Simulation summary

Within GGA-PBEsol, a Pt substitutional on Tl (site 1 of 2) in HgTl2GeBr6 (space group R3, rhombohedral) (1 in every 6 substituted) is found to have a computed energy gap between occupied and unoccupied states of 0.300 eV.

Within HSE06+D3(BJ), a Bi substitutional on S in ZrSSe (space group P63mc, hexagonal) (1 in every 8 substituted) is found to have a computed energy gap between occupied and unoccupied states of 0.000 eV.

In substituting for Hg (next to 4 Se) in Hg3Zn5SSe7 (space group Pm) (1 in 6) was studied in LDA, where its computed energy gap between occupied and unoccupied states equals 0.000 eV.

Within HSE03, neutral interstitial Li in PtCa6O8 (space group Fm-3m, cubic) (simulation box of 30 atoms) is found to have a computed energy gap between occupied and unoccupied states of 1.651 eV, a total spin magnetic moment of the cell of 1 μ_B and a max. atomic spin moment ms of 0.578 μ_B.